* Pca2₁ Hf0.5Zr0.5O2 with 6.25% Si on the cation sites, biaxially strained (-2%) (001) film, single Hf15Zr15Si2O64 SQS, coherent polarization reversal by exchange of the polar and nonpolar spacer layers: r²SCAN+rVV10 (remark: this method missed its lab check; real films switch at far lower fields) intrinsic coercive field from the path's steepest slope (forward) 8.2 MV/cm, intrinsic coercive field from the path's steepest slope (backward) 9.4 MV/cm
* wurtzite Al0.67Sc0.33N with germanium substituted on 18.8% of cation sites and a compensating cation-vacancy concentration of 6.25% of cation sites, stress-free, one Al20Sc16Ge9N48 SQS, homogeneous ferroelectric reversal along the path through the layered-hexagonal nonpolar reference: DFT-LDA (remark: the same calculation in r2SCAN+rVV10 missed its lab check; real films switch at far lower fields) intrinsic coercive field from the path's steepest slope (forward) 11.8 MV/cm, intrinsic coercive field from the path's steepest slope (backward) 13.4 MV/cm